With r²SCAN, we obtain for Hf2Au (I4/mmm) a wavenumber of the lowest-lying optical phonon at the Brillouin zone centre (negative if imaginary) of 80.36 cm^-1. With r²SCAN+D3(BJ)-ATM, we obtain for SrTiO3 (P4mm) (remark: doubtful) a wavenumber of the lowest-lying optical phonon at the Brillouin zone centre (negative if imaginary) of -27.62 cm^-1. With PET-MAD-S 1.6 (machine-learned potential), we obtain for Na6SbBi (P-6m2) (uniaxial [0001] strain of +2%, laterally clamped) a wavenumber of the lowest-lying optical phonon at the Brillouin zone centre (negative if imaginary) of 46.22 cm^-1. Calculations on YScInN3 (Pmmm) with PET-MAD-S 1.6+D3(BJ) (machine-learned potential) yield a wavenumber of the lowest-lying optical phonon at the Brillouin zone centre (negative if imaginary) of 83.27 cm^-1. Calculations on Y2Sc4InN7 (Cm) with PET-OMAD-S (machine-learned potential) yield a wavenumber of the lowest-lying optical phonon at the Brillouin zone centre (negative if imaginary) of 114.8 cm^-1. Calculations on Cd3Hg4S4Se3 (R3m) with Stillinger-Weber (force field) yield a wavenumber of the lowest-lying optical phonon at the Brillouin zone centre (negative if imaginary) of 24.62 cm^-1. With PBE+D3(BJ), we obtain for WMoS2Se2 (P-6m2) (+0.5% biaxial strain in the (0001) plane) a wavenumber of the lowest-lying optical phonon at the Brillouin zone centre (negative if imaginary) of 31.96 cm^-1. With vdW-DF-cx, we obtain for hcp Au (P63/mmc) a wavenumber of the lowest-lying optical phonon at the Brillouin zone centre (negative if imaginary) of 47.28 cm^-1.